Calculations on a vacancy of Si in diamond cubic Si in Fd-3m (net spin 1 μB at charge -1 and 0 μB at charge -2) with r2SCAN meta-GGA (remark: the spin is unsure; a lower electronic state was found; such energies were too low in their lab check) yield a vertical photoionization energy (electron release from charge -2) of 0.18 eV and a vertical emission energy if radiative (hole capture at charge -2) of 0.60 eV.
Calculations on the reaction O-H* + Mo(NtBu)2(NMe2)2 → O-Mo(NtBu)2(NMe2)* + HNMe2 (first ligand exchange) on hydroxylated monoclinic HfO2(-111) with 2.3 terminal and 2.3 bridging OH/nm² (slab model with a 1.31 nm² lateral cell) with ωB97M-V//r2SCAN+rVV10 (remark: r2SCAN+rVV10 missed its lab check on barriers; no saddle was found; the barrier from the intact adsorbed state is unknown) yield an overall barrier (largest rise from any state to a later one, desorption included) of 1.05 eV.
Calculations on anatase TiO2 co-doped with 1 La and 1 Ta on Ti sites per 16 formula units (lowest-energy configuration found, zero stress) with r2SCAN+rVV10 (remark: this method missed its lab check; the rutile cell is partly reconstructed; the rutile cell can't hold a distortion that may lower it; these methods wrongly put other TiO2 phases below rutile) yield an energy relative to the rutile phase of 0.8 meV per formula unit.
Calculations on an O atom (bonded to 1 In, 1 Ga and 2 Zn; 2.98 Å from the defect) at an O vacancy holding one H (charge -1; as H on metal; the missing O was bonded to 1 In, 2 Ga and 1 Zn; nearest metals Zn at 1.8 Å, Ga at 2.2 Å, Ga at 2.4 Å, In at 2.5 Å and Ga at 2.9 Å) in InGaZnO4 with an amorphous structure with LAK on r2SCAN geometries (remark: such values missed their lab check; a learned potential made the glass; it may ionize in a larger cell; metals trap two of the electrons, and in HSE06 such forms are almost never as stable as charge +1; includes a lasting rearrangement of the glass) yield a quadrupole coupling C_Q of ¹⁷O of 1.48 MHz.
Calculations on rock-salt YS in Fm-3m with RPBE + Boltzmann transport with electron-phonon scattering (remark: the same calculation in r2SCAN missed its lab check on Hall coefficients for a constant mean free path) yield an ordinary weak-field Hall coefficient at 295 K (negative if electron-like) of -2.45 ×10⁻¹⁰ m³/C and a phonon-limited Hall mobility at 295 K of 8.1 cm²/(V s).
With HISS, we obtain for a Rh substitutional on Zr (RhZr) in monoclinic ZrO2 in P21/c (total spin moment of 1 μB in the -2 charge state and 0 μB in the -3 charge state) (remark: one charge is never the lowest (negative U); the host also self-traps holes; such values missed their lab check) an emission width at 0 K (hole capture at charge -3) of 0.51 eV.
With ωB97M-V//r2SCAN+rVV10 with a CCSD(T) cluster correction, we obtain for the etch step (*O)3Si(OH) + HF(g) + H2O(g) → (*O)3SiF + H2O(g) + H2O(g) (HF replacing OH, with H2O as the proton's relay) on amorphous SiO2 with 4.1 OH per nm² (at a site where one Si atom starts bonded to O at 1.60, O at 1.63, O at 1.64, O at 1.64 Å, 1.45 nm² cell) (remark: not checked against measurements; one patch of a glass that a learned potential made; one site of one small amorphous model; the surface is metastable, as it has a lower form) a co-adsorption energy of both molecules before reaction (negative if bound) of -1.17 eV, a reaction energy (from the separated reactants to the separated products) of -0.33 eV, a reaction energy (from the separated reactants to the adsorbed products, before desorption) of -1.21 eV and a desorption energy of both gaseous products of 0.89 eV.
With optB88-vdW//rev-vdW-DF2, we obtain for the dissociation of adsorbed BH3 into adsorbed BH2 and H on O-precovered Mo(110) (8.0 O atoms per nm²) (slab area 1.12 × 10⁻¹⁴ cm² per cell) (remark: the same calculation in rev-vdW-DF2 missed its lab check on clean surfaces' barriers; the layer rearranges into a higher form than its reference, and a lower one may exist) an activation barrier from the adsorbed reactant of 0.29 eV.
With DFT (PBEsol), we obtain for wurtzite AlN alloyed with Gd at 33.3% of the cation sites ((0001) film, equibiaxial strain -1%, one SQS realization, cell contents Al32Gd16N48) (remark: not checked against measurements) a longitudinal sound speed along c at open circuit of 6.78 km/s.
With r2SCAN meta-GGA, we obtain for an In atom (bonded to 5 O at 2.05 to 2.26 Å) in In-Ga-Zn oxide (amorphous, 4:1:1 metal atomic ratio) (non-defective cell, melt-quench realization 2) (remark: such values missed their lab check, which had only other elements; a learned potential made the glass) a quadrupole coupling C_Q of ¹¹⁵In of -356 MHz and a field-gradient asymmetry η of 0.66.
With HSE06 ΔSCF on r2SCAN+rVV10 geometries, we obtain for a surface O atom (bonded to H and 2 Al, and to Al of the adsorbate; donating 2 H bonds to O; level with the adsorbate-free surface's top heavy atom; one of 2 alike) beside the adsorbed product of the step O-AlMe(OiPr)* + H2O → O-Al(OH)(OiPr)* + CH4 (earlier: AlMe2(OiPr) monomer binds at O-H and loses Me as CH4) on α-Al2O3 (0001) (hydroxylated, bridging OH: 15.3 nm⁻²) (0.73 nm⁻² coverage) (remark: its lab check passed, but had no case like this; the product may have lower forms) a core-level O 1s binding energy (from the vacuum level of the adsorbate-free surface, calibrated to one measured line) of 535.87 eV and a core-level O 1s binding-energy shift (relative to the substrate's own line) of 1.71 eV.
Calculations on a vacancy of Si in 3C-SiC in F-43m (in its lowest form at each charge) with DD-r2SCAN (remark: the same atoms are lower as another defect; not checked against measurements) yield a relaxation volume (charge +1, Fermi level at the valence band top) of 3.4 Å³, a relaxation volume (charge +1, Fermi level at the conduction band bottom) of 3.1 Å³, a slope of the formation energy with tensile biaxial strain in the (001) plane (charge +1, Fermi level at the valence band top, minimum over orientations) of -73 meV/%, a slope of the formation energy with tensile biaxial strain in the (001) plane (charge +1, Fermi level at the valence band top, maximum over orientations) of -65 meV/%, a slope of the formation energy with tensile strain under uniaxial stress along [110] (charge +1, Fermi level at the valence band top, minimum over orientations) of -65 meV/% and a slope of the formation energy with tensile strain under uniaxial stress along [110] (charge +1, Fermi level at the valence band top, maximum over orientations) of -13 meV/%.
With HSE06 hybrid DFT, we obtain for an added Cl atom (bonded to 2 Si at 2.25 to 2.26 Å with an angle of 105°; 0.2 Å into the Si from the interface) at a regular Si-Si bond with added Cl (charge +1; 1.5 Å into the Si from the interface) in a stack of SiO2/Si(001) stack (structure 2) (remark: one small model of the interface; the named bond stays whole, and another breaks) an intrinsic-atomic-orbital (IAO) charge of Cl (ground state) of -0.14 e.
Calculations on the rupture of the Ti–N linkage of TiF3-NH2, a molecular model of the oxidised titanium nitride surface, by the F⁻ anion in aqueous medium (3 additional explicit waters, etchant concentration 1 mol/L, via initial coordination of the entering group to the metal) with PBE0-D3(BJ)/SMD//B3LYP-D4 (remark: this method missed its lab check; includes the metal's uptake of water; the metal may hold too few waters) yield a Gibbs energy of the reactant complex relative to the separated reactants (25 °C) of -82.9 kJ/mol, a Gibbs energy of the first transition state relative to the separated reactants (Ti-F forms, 25 °C) of -54.0 kJ/mol, a Gibbs energy of the intermediate relative to the separated reactants (with the bond whole and a new group other than water on the metal, 25 °C) of -115.3 kJ/mol, a Gibbs energy of the second transition state relative to the separated reactants (Ti-N breaks, 25 °C) of -79.5 kJ/mol and a Gibbs energy of the product complex relative to the separated reactants (25 °C) of -118.0 kJ/mol.
Calculations on Ni vacancy in NiAl in Pm-3m with r2SCAN meta-GGA yield a relaxation volume (216-site supercell) of -3.0 Å³ and a distance from the vacant site to the nearest Al atom of 2.42 Å.
With r2SCAN+rVV10, we obtain for GaEt3 adsorbed on bare Ru(0001) (associative (non-dissociative) adsorption at 0.99 nm⁻²) (remark: this method missed its lab check; at best metastable, as a reacted form is lower in r2SCAN+rVV10) an adsorption energy (negative if bound) of -2.33 eV.